HfSiO₄ (Cmmm), +2.4% biaxial strain in the (010) plane; LDA; mean electron effective mass: 0.48 electron masses
K₂TeBr₄I₂ (C2/m), -1% biaxial strain in the (010) plane; r²SCAN; mean electron effective mass: 0.58 electron masses
BaTa₂As₂O₁₁ (R-3m), +1.5% shear strain between [1-100] and [11-20]; PBEsol; mean electron effective mass: 0.61 electron masses
C₁₆H₆Cl₂N₄ (P2₁/c), at 1.5 GPa; rVV10; mean electron effective mass: 1.92 electron masses